Ag5AuF6 (C2/m) | r²SCAN + spin-orbit coupling (remark: The undoped crystal's own electrons and holes change the coefficient by 10 μV/K or more up to 10¹⁸ per cm³ at 600 K and up to 10²⁰ at 900 K, and the second set's often at heavier doping and lower temperature too. Those values, of which some even have their sign reversed, hang on the gap, and on giving electrons and holes the same relaxation time. r2SCAN usually makes a gap too narrow. HSE06 gives these bands a gap of 1.76 eV) | undoped carriers of each sign (600 K): 3.4e+17 per cm³ | undoped carriers of each sign (900 K): 6.2e+18 per cm³
NaCuZrS3 (Cmcm) | HSE06 + spin-orbit coupling | undoped carriers of each sign (900 K): 3.1e+16 per cm³